Calculated properties

When an O atom (bonded to 2 In and 1 Ga at 1.82 to 2.16 Å) in reduced-density amorphous InGaZnO4 (ρ = 4.75 g cm⁻³) (melt-quench model no. 2, without defects) is calculated with r2SCAN with semicore states (remark: such values missed their lab check; a learned potential made the glass), the ¹⁷O quadrupole coupling constant (C_Q) is 5.24 MHz.